Calculated properties

Q: What does DFT-PBEsol give for MgCu2GeSe3Te (space group #8)?
A: The modulus of rigidity (Hill average) is 21.76 GPa, the modulus of elasticity (Hill average) is 58.27 GPa, the νH is 0.339, the polycrystalline longitudinal sound velocity is 4.151 km s⁻¹, the polycrystalline shear wave velocity is 2.048 km s⁻¹ and the Debye temperature (elastic) is 238.8 K.

Task: estimate the BEEF-vdW result for Al2In2PAs3 (space group C2/m).
Answer: formation energy from the elements -0.1 eV atom⁻¹

Q: What does PET-MAD-S 1.6 (machine-learned potential) give for PNO (space group #9)?
A: The lowest zone-center optical phonon frequency (negative if imaginary) is 212.8 1/cm.

Q: What does EV93 give for NaScIn2Cl6 (space group #146) (remark: doubtful)?
A: The me* is 3.98 m₀.

Task: estimate the DFT-PBEsol result for LiO8 (space group #2).
Answer: density of states within about 0.2 eV of the Fermi energy 0.325 states/eV per atom

Task: estimate the PET-OMat-S (machine-learned potential) result for Cd2SSe (space group I-42d).
Answer: volume per atom 28 A^3/atom

Q: What does r2SCAN+SOC give for Sc2PBi (space group #194) (pressure: 1 GPa)?
A: The calculated band gap is 0.0 eV.

Q: What does DFT-PBEsol give for Lu2Zr2O7 pyrochlore?
A: The lowest zone-center optical phonon frequency (negative if imaginary) is 14.52 1/cm, the mean electronic dielectric constant ε∞ is 4.933, the directionally averaged long-wavelength refractive index is 2.221 and the signed birefringence (nε − nω) is 0.000.

Task: estimate the DFT-HSE06 result for Mg2HgGe (space group Fm-3m) (remark: doubtful: it includes the strain energy of another functional's geometry).
Answer: formation energy from the elements -0.1 eV atom⁻¹

Task: estimate the PET-OMAD-S (machine-learned potential) result for LaPtGe3 (space group #107).
Answer: volume per atom 20 A^3/atom

Task: estimate the PET-OMat-S (machine-learned potential) result for ReRh2 (space group #63) (pressure: 7.5 GPa).
Answer: lowest zone-center optical phonon frequency (negative if imaginary) 94.80 1/cm

Q: What does OFR2 give for AlBiO4 (space group #65)?
A: The calculated band gap is 0.0 eV.

Task: estimate the DFT (LDA) result for Ni2GeSb (space group #187) (remark: doubtful).
Answer: density of states within about 0.2 eV of the Fermi energy 0.500 states/eV per atom

Q: What does DFT-r2SCAN give for TaNbMo2 (space group Fm-3m) (remark: doubtful)?
A: The density of states within about 0.2 eV of the Fermi energy is 0.617 states/eV per atom.

Q: What does PET-OMat-S (machine-learned potential) give for NaAlSe2 (space group #166)?
A: The elastic tensor component C44 is 22.66 GPa, the νH is 0.240, the polycrystalline longitudinal sound velocity is 4.595 km s⁻¹, the polycrystalline shear wave velocity is 2.688 km s⁻¹ and the Debye temperature (elastic) is 318.7 K.

Q: What does DFT-r2SCAN give for CdIn4Sb4S (space group #160)?
A: The cell parameter a is 4.572 Å, the lattice parameter c is 55.34 Å, the calculated density is 5.424 g cm⁻³ and the mean nearest-neighbour distance is 2.743 Å.

Q: What does DFT-HSE06 give for Mg2CdZnO4 (space group #160) (uniaxially strained by +3% along [0001])?
A: The calculated smallest valence-to-conduction band gap at the same k-point is 2.853 eV.

Q: What does mBJ give for Pb2CdSe3 (space group #12)?
A: The calculated band gap is 1.0 eV.

Q: What does PET-OMat-S (machine-learned potential) give for HfZrMn4 (space group F-43m) (-0.5% uniaxial strain along [110]) (remark: without LO-TO splitting)?
A: The highest-frequency Γ mode without LO–TO splitting is 311 1/cm.

Task: estimate the CAM-B3LYP result for In2Al3Sb5 (space group #119) (pressure: 1 GPa).
Answer: lowest zone-center optical phonon frequency (negative if imaginary) 45.60 1/cm

Q: What does DFT-PBEsol give for MgCdHg3Te5 (space group #160) (remark: doubtful)?
A: The mean κ_lat (T = 300 K) is 1.515 W/(m·K), the κph(300 K) perpendicular to the c axis is 1.773 W/(m·K), the lattice thermal conductivity κL along c at room temperature is 0.999 W/(m·K) and the directionally averaged lattice thermal conductivity at room temperature without isotope scattering is 1.524 W/(m·K).

Task: estimate the DFT-PBEsol result for ScPdNi4 (space group #216) (uniaxially strained by -3% along [110]) (remark: without LO-TO splitting).
Answer: highest-frequency Γ mode without LO–TO splitting 394 1/cm

Task: estimate the DFT-PBEsol result for Na2PtS2 (space group Immm) (remark: without LO-TO splitting).
Answer: highest-frequency Γ mode without LO–TO splitting 354 1/cm

Q: What does WC give for RbAuICl (space group #160)?
A: The orientationally averaged effective hole mass (harmonic average) is 1.620 m₀.